First-principles data

At the SevenNet-0 (machine-learned potential) level, Ag₂AlGaO₂Se₂ (Pm) (remark: doubtful: it includes the strain energy of another functional's geometry) shows a formation energy referenced to the R3m phases of AgAlOSe and AgGaOSe of -1.229 meV/atom.